BaC2 [C2/m] | rMS-RPBEl | formation energy: -0.09 eV per atom [observed: BaC2 (I4/mmm): formation enthalpy -74.9 kJ/mol (298.15 K)]
Nb2Pd3Pt3 [Pmmm], 1 + 1 superlattice | r2SCAN+D3(BJ) | formation energy: -0.61 eV per atom
Zn₂GaMg [No. 12] | optB88-vdW (remark: doubtful: it includes the strain energy of another functional's geometry) | formation energy: -0.03 eV per atom
VB [Pnma] | LDA (remark: doubtful: it includes the strain energy of another functional's geometry) | formation energy: -0.87 eV per atom [observed: VB (Cmcm): formation enthalpy -138.49 kJ/mol, or -0.71768 eV/atom (298 K)]
Ti6AgAu [F4132], 2 + 2 superlattice | PBEsol | formation energy: -0.22 eV per atom
La2AgAuIn6 [P4mm], 2 + 2 superlattice | vdW-DF3-opt1 | formation energy: -0.44 eV per atom
YLuBi₂O₈ [No. 2], (2+2) SL | PBEsol | formation energy: -2.07 eV per atom
NbIr₃ [No. 194] | r2SCAN | formation energy: -0.68 eV per atom
YZrCo₂Al [No. 44] | r2SCAN | formation energy: -0.30 eV per atom
Na2SrSeS [P-3m1], 2 + 2 superlattice | SOGGA | formation energy: -1.40 eV per atom
RuO2 [Pa-3] | MS-PBEl (remark: doubtful: it includes the strain energy of another functional's geometry) | formation energy: -0.84 eV per atom [observed: RuO2 (tetragonal, P42/mnm): formation enthalpy -305 kJ/mol (298 K)]
Fe₂CoPt [No. 187] | PBEsol | formation energy: 0.04 eV per atom
Mg₂YSiGe [No. 65], (1+1) SL | WC (remark: doubtful: it includes the strain energy of another functional's geometry) | formation energy: -0.44 eV per atom
VRu₃ [No. 221] | AM05 (remark: doubtful: it includes the strain energy of another functional's geometry) | formation energy: -0.06 eV per atom
ordered RbIn₀.₅Ga₀.₅AsH [No. 156], (1+1) SL | LDA (remark: doubtful: it includes the strain energy of another functional's geometry) | formation energy: -0.38 eV per atom
MnFeW₂P₄ [No. 187], (2+2) SL | PET-OMat-S (machine-learned potential) | formation energy: -0.47 eV per atom
AuF2 [Immm] | PBEsol+D3 (remark: doubtful: it includes the strain energy of another functional's geometry) | formation energy: -0.67 eV per atom
Nb₂Fe₃Pt₃ [No. 47] | MACE-MPA-0 (machine-learned potential) | formation energy: -0.37 eV per atom
Ti6SnPb [F4132], 2 + 2 superlattice | MACE-MPA-0 (machine-learned potential) | formation energy: -0.20 eV per atom
TiCo₂P₂ [No. 164] | PBEsol | formation energy: -0.93 eV per atom
Ta₂Rh₂Cu₂Ni₃Pt₃ [No. 160], (2+2) SL | PET-OMat-S (machine-learned potential) | formation energy: -0.16 eV per atom
TaMoIrRh [No. 47] | r2SCAN+rVV10 | formation energy: -0.44 eV per atom
Ta₃W₃Au₂ [No. 148], (2+2) SL | HSE06 | formation energy: 0.17 eV per atom
CoAg2NiAl4 [Pmmm] | rVV10 | formation energy: -0.32 eV per atom